First-principles data

Q: What does LDA give for CuSbCl₄ (P2/m)?
A: The ΔE_f is -0.8 eV atom⁻¹.

Task: estimate the MACE-MPA-0 (machine-learned potential) result for Nb3Mo3C4 (P4mm).
Answer: ΔE_f -0.3 eV atom⁻¹

Q: What does r2SCAN give for BeLa₂Sb₂Se (P6̄m2)?
A: The ΔE_f is -0.9 eV atom⁻¹.

Task: estimate the r2SCAN result for Co₃Ni₂Si₁₀ (Immm).
Answer: ΔE_f -0.4 eV atom⁻¹